DFT results

inverse perovskite La3InO, +2.25% strain applied along the [110] axis by SevenNet-l3i5 (machine-learned potential) (remark: without LO-TO splitting) -> ω_max(Γ) 267 cm-1
trigonal Ti2CuAl9 (P-3m1, no. 164) by HSE12s (remark: without LO-TO splitting) -> ω_max(Γ) 383 cm-1